* Sr8Sn2Si in C2/m: DFT (r2SCAN) N(EF) including spin-orbit coupling 0.35 per eV per atom
* hexagonal SnGaEu in P6₃/mmc, hexagonal: DFT (r2SCAN) N(EF) including spin-orbit coupling 0.34 per eV per atom
* trigonal Ti₃Te₄Se₂ in P3m1, trigonal: r²SCAN+rVV10 N(EF) including spin-orbit coupling 0.36 per eV per atom
* tetragonal PbCa in P4/mmm, tetragonal: DFT (r2SCAN) N(EF) including spin-orbit coupling 0.32 per eV per atom